Simulation summary

Task: estimate the DFT (r2SCAN) result for PSe in P2₁/c (temperature: 300, carriers: electrons, doping: 19).
Answer: AMSET n-type PF_best/PF_worst at room temperature and the optimal doping for the best axis 6.5, ZT at optimal n-type doping (T = 300 K, assumed κL) 0.31, electron deformation potential 0.9 eV and ε∞ (AMSET input) 6.2